| crystal | case | theory | remark | result |
|---|---|---|---|---|
| Si–O bond cleavage in SiF3-OSiH3 (a cluster model of SiO2) by NH3 in aqueous solution | microsolvated by 3 extra waters, 1 mol/L etchant, associative route | r2SCAN-D4/SMD//B3LYP-D4 | this method missed its lab check; the change with temperature is unreliable; another of the molecules may react from a side branch more easily | log10 of the per-bond transition state theory rate in s⁻¹ at 80 °C in 1 M etchant 6.3 |
| aqueous OH⁻ etching of the Si-O bond of SiH3-OH | microsolvated by 3 extra waters, 1 mol/L etchant, associative route | DLPNO-CCSD(T)/CBS//B3LYP-D4 plus ωB97M-V/SMD solvation | this method missed its lab check; the change with temperature is unreliable | log10 of the per-bond transition state theory rate in s⁻¹ at 80 °C in 1 M etchant 4.5 |
| Si–O bond cleavage in Si(OH)2F-OSi(OH)3 (a cluster model of SiO2) by H3PO4 in aqueous solution | 1 explicit waters beyond the reactants, c(etchant) = 1 mol/L, associative | ωB97M-V/C-PCM//B3LYP-D4 | this method missed its lab check; the change with temperature is unreliable | log10 of the per-bond transition state theory rate in s⁻¹ at 80 °C in 1 M etchant 3.4; log10 of the per-bond transition state theory rate in s⁻¹ at 160 °C in 1 M etchant 3.2 |
| cleavage of the Ta–O bond by aqueous HF2⁻ in the TaO(OH)2-OTaO(OH)2 cluster model of Ta2O5 | plus 4 explicit H2O, etchant conc. 1 M, route beginning with attachment of the incoming group to the metal | LC-ωPBE-D3(BJ)/SMD//B3LYP-D4 | this method missed its lab check; the change with temperature is unreliable; the metal has fewer neighbors than in many solids, so may react far more easily than its film; the metal may hold too few waters; ωB97M-V's barriers on metals are below measured ones; forms with a further bridge, which can be much lower, were left out | log10 of the per-bond transition state theory rate in s⁻¹ at 80 °C in 1 M etchant 4.2 |
| the aqueous oxidation of the Ge-Si bond of GeH(SiH3)2-SiH3 (a cluster model of SiGe) by H2O2 with NH3 | 3 further explicit waters, etchant at 1 mol/L, its parts already together, multistep oxidation | ωB97M-V/C-PCM//B3LYP-D4 | this method missed its lab check; the change with temperature is unreliable; ωB97M-V's barriers for Ge and SiGe are far above those from measured etch rates | log10(k_Eyring/s⁻¹) per bond at 80 °C with 1 mol/L pre-associated etchant -1.0 |
| the aqueous cleavage of the Sn-O bond of Sn(OH)-OSnOH (a cluster model of SnO) by HF with H3O⁺ | 3 further explicit waters, etchant at 1 mol/L, its parts already together, a path on which the metal first binds the new group | PBE0-D3(BJ)/SMD//B3LYP-D4 | this method missed its lab check; the change with temperature is unreliable; rough, as its top isn't a saddle; the metal has fewer neighbors than in many solids, so may react far more easily than its film; the metal may hold too few waters; ωB97M-V's barriers on metals are below measured ones; forms with a further bridge, which can be much lower, were left out | log10(k_Eyring/s⁻¹) per bond at 80 °C with 1 mol/L pre-associated etchant 6.8 |
| hydrolysis of the Al–As bond in the AlAs cluster model Al(OH)2(H2O)-AsH2 by H2O in aqueous solution | hydrolysis in pure H₂O, 3 explicit waters in addition to the reactants | LC-ωPBE-D3(BJ)/SMD//B3LYP-D4 | this method missed its lab check; the change with temperature is unreliable; the metal has fewer neighbors than in many solids, so may react far more easily than its film; the metal may hold too few waters; ωB97M-V's barriers on metals are below measured ones | log10 of the pseudo-first-order Eyring rate constant per bond in s⁻¹ at 80 °C in pure water 6.1; log10 of the pseudo-first-order Eyring rate constant per bond in s⁻¹ at 160 °C in pure water 6.3 |
| Si-H bond of Si(OSiH3)(SiH3)2-H, a cluster model of silicon's native oxide, cleaved in water by HF2⁻ with NH4⁺ | associative reaction path, 1 M etchant as a preformed complex, 3 added explicit waters | r2SCAN-D4/SMD//B3LYP-D4 | this method missed its lab check; the change with temperature is unreliable | log10(k_Eyring/s⁻¹) per bond at 80 °C with 1 mol/L pre-associated etchant 3.6 |
| the aqueous cleavage of the Si-P bond of SiH2(OH)-PH2 (a cluster model of phosphorus-doped silicon) by HF with H3O⁺ | 3 further explicit waters, etchant at 1 mol/L, its parts already together, associative path | DLPNO-CCSD(T)/CBS//B3LYP-D4 plus ωB97M-V/SMD solvation | this method missed its lab check; the change with temperature is unreliable | log10(k_Eyring/s⁻¹) per bond at 80 °C with 1 mol/L pre-associated etchant 2.5 |
| aqueous Si-N bond scission in Si(NHSiH3)(OH)2-NHSiH3 (a cluster representing silicon nitride) by H3PO4 in the presence of H3O⁺ | associative reaction path, 1 M etchant as a preformed complex, 3 added explicit waters | ωB97M-V/C-PCM//B3LYP-D4 | this method missed its lab check; the change with temperature is unreliable; ωB97M-V's Si-N barriers are far below those from measured etch rates | log10(k_Eyring/s⁻¹) per bond at 80 °C with 1 mol/L pre-associated etchant 7.4; log10(k_Eyring/s⁻¹) per bond at 160 °C with 1 mol/L pre-associated etchant 6.3 |
| hydrolysis of the Si–O bond in the SiO2 cluster model Si(OH)3-OSi(OH)2F by H2O in aqueous solution | pure water, 3 explicit water molecules added, via the associative pathway | LC-ωPBE-D3(BJ)/SMD//B3LYP-D4 | this method missed its lab check; the change with temperature is unreliable | log10 of the pseudo-first-order Eyring rate constant per bond in s⁻¹ at 80 °C in pure water 0.3; log10 of the pseudo-first-order Eyring rate constant per bond in s⁻¹ at 160 °C in pure water 0.7 |
| Si-Si cleavage by OH⁻(aq) in SiGe modeled as the Si(OH)3-Si(SiH3)2GeH3 cluster | microsolvated by 3 extra waters, 1 mol/L etchant, associative route | r2SCAN-D4/SMD//B3LYP-D4 | this method missed its lab check; the change with temperature is unreliable | log10 of the per-bond transition state theory rate in s⁻¹ at 80 °C in 1 M etchant 4.1 |
| reaction in water in which HOCl oxidizes the Si–H bond of SiH(SiH3)2–H (a molecular model of silicon) | etchant conc. 1 M, single-step oxidation, 3 added explicit H₂O | ωB97M-V/SMD//B3LYP-D4 | this method missed its lab check; only the oxidant's O transfer was searched, and its Cl transfer may be much faster | log10 of the per-bond transition state theory rate in s⁻¹ at 25 °C in 1 M etchant -11.9; log_10 of the per-bond second-order Eyring rate constant (M⁻¹ s⁻¹) at 25 °C in the dilute limit -11.9 |
| Ti-N bond breaking by aqueous HF etchant on surface-oxidized Ti nitride (surface cluster model TiF3-NH2) | plus 3 explicit H2O, etchant conc. 1 M, route beginning with attachment of the incoming group to the metal | r2SCAN-D4/SMD//B3LYP-D4 | this method missed its lab check; the change with temperature is unreliable; the metal has fewer neighbors than in many solids, so may react far more easily than its film; the metal may hold too few waters; ωB97M-V's barriers on metals are below measured ones | log10 of the per-bond transition state theory rate in s⁻¹ at 80 °C in 1 M etchant 3.9 |
| aqueous cleavage of the Si-O bond of Si-OH at a corner of the cage Si4O6, whose other corners bear H (a cluster model of SiO2) by water (helped by H3PO4) | microsolvated by 3 extra waters, 1 mol/L etchant, associative route | PBE0-D3(BJ)/SMD//B3LYP-D4 | this method missed its lab check; the change with temperature is unreliable; a structure keeps a stray imaginary mode | log10 of the per-bond transition state theory rate in s⁻¹ at 80 °C in 1 M etchant 3.4; log10 of the per-bond transition state theory rate in s⁻¹ at 160 °C in 1 M etchant 3.2 |
| Si–H bond breaking in the silicon cluster model Si(SiH3)F2–H by the F⁻ anion and NH4⁺ cation in aqueous solution | associative reaction path, 1 M etchant as a preformed complex, 3 added explicit waters | DLPNO-CCSD(T)/CBS//B3LYP-D4 plus ωB97M-V/SMD solvation | this method missed its lab check; the change with temperature is unreliable | log10(k_Eyring/s⁻¹) per bond at 80 °C with 1 mol/L pre-associated etchant -2.2 |
| In–Sb bond cleavage in In(OH)2(H2O)-SbH2 (a cluster model of InSb) by HBr in aqueous solution | microsolvated by 3 additional H2O, c(preassociated etchant) = 1 mol/L, entering ligand first adds to the metal center | PBE0-D3(BJ)/SMD//B3LYP-D4 | this method missed its lab check; the change with temperature is unreliable; the metal has fewer neighbors than in many solids, so may react far more easily than its film; the metal may hold too few waters; ωB97M-V's barriers on metals are below measured ones | log10(k_Eyring/s⁻¹) per bond at 80 °C with 1 mol/L pre-associated etchant -6.3 |
| Hf–O bond cleavage in Hf(OH)3-OHf(OH)3 (a cluster model of HfO2) by H3PO4 in aqueous solution | 1 additional explicit water molecule(s), 1 M etchant, pathway starting with coordination of the new group to the metal | ωB97M-V/C-PCM//B3LYP-D4 | this method missed its lab check; the change with temperature is unreliable; the metal has fewer neighbors than in many solids, so may react far more easily than its film; the metal may hold too few waters; ωB97M-V's barriers on metals are below measured ones; forms with a further bridge, which can be much lower, were left out | log10 of the per-bond transition state theory rate in s⁻¹ at 80 °C in 1 M etchant -0.3; log10 of the per-bond transition state theory rate in s⁻¹ at 160 °C in 1 M etchant 1.8 |
| SiF3–NHCH3 + H3O⁺(aq) (Si–N acid hydrolysis, SiCN cluster model) | microsolvated by 3 extra waters, 1 mol/L etchant, associative route | LC-ωPBE-D3(BJ)/SMD//B3LYP-D4 | this method missed its lab check; the change with temperature is unreliable; probably too high, as the hydronium must stay beside the bond; ωB97M-V's Si-N barriers are far below those from measured etch rates | log10 of the per-bond transition state theory rate in s⁻¹ at 80 °C in 1 M etchant 2.6; log10 of the per-bond transition state theory rate in s⁻¹ at 160 °C in 1 M etchant 4.1 |
| breaking of the silicon-silicon bond in Si(OH)3-SiH2SiH3 (a molecular model of silicon) by the F⁻ ion in water | microsolvated by 3 extra waters, 1 mol/L etchant, associative route | LC-ωPBE-D3(BJ)/SMD//B3LYP-D4 | this method missed its lab check; the change with temperature is unreliable | log10 of the per-bond transition state theory rate in s⁻¹ at 80 °C in 1 M etchant 2.2 |
| Si–O bond cleavage in SiF3-OSiH3 (a cluster model of SiO2) by HF in aqueous solution | 1 explicit waters beyond the reactants, c(etchant) = 1 mol/L, associative | DLPNO-CCSD(T)/CBS//B3LYP-D4 plus ωB97M-V/SMD solvation | this method missed its lab check; the change with temperature is unreliable | log10 of the per-bond transition state theory rate in s⁻¹ at 80 °C in 1 M etchant 1.6 |
| aqueous cleavage of the B-O bond of [B(OH)F2-OSiH3]⁻ (a cluster model of borosilicate glass) by HF with H3O⁺ | 3 explicit H2O added, c(etchant) = 1 mol/L, etchant parts already associated, dissociative | DLPNO-CCSD(T)/CBS//B3LYP-D4 plus ωB97M-V/SMD solvation | this method missed its lab check; the change with temperature is unreliable | log10(k_Eyring/s⁻¹) per bond at 80 °C with 1 mol/L pre-associated etchant 5.3 |
| the aqueous cleavage of the Si-O bond of Si(OH)3-OCH3 (a cluster model of deposited SiO2) by H3PO4 | 3 further explicit waters, etchant at 1 mol/L, associative path | ωB97M-V/C-PCM//B3LYP-D4 | this method missed its lab check; the change with temperature is unreliable | log10 of the per-bond transition state theory rate in s⁻¹ at 80 °C in 1 M etchant 1.7; log10 of the per-bond transition state theory rate in s⁻¹ at 160 °C in 1 M etchant 1.7 |
| aqueous H2O2/F⁻ oxidation of the Si-Ge bond in a SiH3-GeH3 cluster representing SiGe | +3 explicit H2O, [preassociated etchant] = 1 M, stepwise oxidation | ωB97M-V/C-PCM//B3LYP-D4 | this method missed its lab check; the change with temperature is unreliable; ωB97M-V's barriers for Ge and SiGe are far above those from measured etch rates | log10(k_Eyring/s⁻¹) per bond at 80 °C with 1 mol/L pre-associated etchant -2.5 |